First-principles data

Task: estimate the GGA-PBEsol result for B2 CoAl [Pm-3m] (+3% uniaxial strain along [111]).
Answer: lowest ω_opt(Γ) (< 0 if imaginary) 298.1 1/cm

Q: What does GGA-PBEsol give for rock-salt ZrN (+2.4% biaxial strain in the (001) plane)?
A: The lowest ω_opt(Γ) (< 0 if imaginary) is 435.1 1/cm.

Task: estimate the GGA-PBE result for a two-dimensional structure of tungsten sulfide (WS₂) (-2% biaxial strain in its plane).
Answer: lowest ω_opt(Γ) (< 0 if imaginary) 291.2 1/cm

Q: What does PET-MAD-S 1.6 (machine-learned potential) give for silver potassium indium fluoride (Ag₂KInF₆) [#225]?
A: The lowest ω_opt(Γ) (< 0 if imaginary) is -159.0 1/cm.